Formula  Space group  System  Theory  Remark  Result
Zr3Si3N8  R3  -  LDA  -  orientationally averaged effective hole mass (harmonic average) 1.419 m₀
LuYTa2O8  P2  -  PBE  doubtful  orientationally averaged effective hole mass (harmonic average) 3.106 m₀
ordered Sn0.5Ge0.5O2  Cmmm  +1.5% (001) biaxial strain  MACE-MPA-0 (machine-learned potential)  -  average volume per atom 11.3 Å³/atom
InBPAs  P-4m2  -  PET-MAD-S 1.6 (machine-learned potential)  -  enthalpy of formation 0.00 eV atom⁻¹